Computed values

| compound | space group | system | functional | remark | theoretical band gap [eV] |
|---|---|---|---|---|---|
| monoclinic Mo4Te5S3 | No. 8 | - | r2SCAN+rVV10 | - | 0.94 |
| monoclinic Ba4Ag2O | No. 11 | (100) face, 14.6 Å film | HSE06 | - | 0.00 |
| rhombohedral SnHgSe2 | No. 160 | - | LDA | - | 0.17 |
| rhombohedral BaRh2Zn | No. 160 | (11-20) face, 6.6 Å film | HSE06 | - | 0.00 |
| Mg2ZnS2Se | Cmc21 | (100) surface, 6.0 Å film | HSE06 | - | 3.76 |
| BaHg2 | Imma | - | HSE06 | - | 0.00 |
| orthorhombic Ni5Al3 | No. 55 | (100) face, 9.9 Å film | PBEsol | - | 0.00 |
| orthorhombic Mn2ZrWO8 | No. 65 | - | PBEsol+DMFT | not the ground state | 1.60 |
| tetragonal Ag2WSe4 | No. 121 | 2D sheet, 2 layers | HSE06 | - | 1.74 |
| Fe5Co4Ni | P4/m | (110) surface, 8.8 Å film | HSEsol | - | 0.00 |
| rhombohedral InGaF6 | No. 148 | (11-20) face, 12.9 Å film | PBEsol | - | 3.15 |
| monoclinic W2Co3Pt4 | No. 12 | (110) face, 10.3 Å film | HSE06 | - | 0.00 |